Calculated properties

With LDA, we obtain for a two-dimensional (2D) nanosheet of monoclinic ordered As2S1.5Se1.5 (Cm) (1 layer thick) a mean electron mass of 0.14 m_e.